Calculated properties

Crystal & System & Theory & Remark & TS energy w.r.t. neutral passivated site + h⁺ at E$_{VBM}$(Si) [eV] & Final-state energy vs. neutral passivated site plus a hole at E$_{V}$ of Si [eV] \\
\hline
•Si≡Si_2O centre near the interface of Si(001)/SiO$_{2}$/La:HfO$_{2}$ & 0.5 Å into the Si from interface 1, the upper (001) face of Si against SiO2, total charge +1, reaction: Si-H → bare Si + H in a nearby bond & r2SCAN & one path at one site in one model; the same calculation in HSE06 missed its lab check & 2.64 & 2.09 \\